Computed values

We ran a mean-field microkinetic model on r2SCAN+rVV10//rev-vdW-DF2 (worse than guessing on published processes) on thermal atomic layer deposition of iridium from [Ir(C$_2$H$_4$)$_2$(acac)] and N$_2$H$_4$ on the Ir(100) surface (doses: 10 Pa for 2 s then 100 Pa for 10 s, with 5 s purges, acac: acetylacetonate) (remark: this model missed its lab check; the precursor already loosens a ligand as it lands; the model has no sink for the precursor's carbon, so any that stays limits growth; saturation is unsure, as dense layers rebuild the surface; no growth of Ir, with solid C favoured; that may be false, as this functional puts deposition too far uphill) and found that its net Ir deposition per ALD cycle at 100 °C is 0.00 atoms/nm² and its net Ir deposition per ALD cycle at 200 °C is 0.040 atoms/nm².